At the HSE level, interstitial Al in alpha-Al2O3 [R-3c] (charge +2, spin 1/2, about C3 symmetry, nucleus: Al with 3 O at 1.77 Å and 1 Al at 2.25 Å, with the most spin) (remark: this charge is never the stable one; the isotropic part lacks core polarization) shows an isotropic ²⁷Al hyperfine coupling a of 1322 MHz and an axial ²⁷Al hyperfine coupling b (A∥ = a + 2b) of 48.1 MHz.

At the PBEsol on HSE06 geometries level, a vacancy of Al in wurtzite AlN [P63mc] (charge 0, spin 3/2, about C3v symmetry, nucleus: Al with 4 N at 1.89 to 1.91 Å, 5.94 Å from the atom with the most spin) (remark: the isotropic part lacks core polarization) shows an isotropic ²⁷Al hyperfine coupling a of 1.66 MHz and an axial ²⁷Al hyperfine coupling b (A∥ = a + 2b) of 0.17 MHz.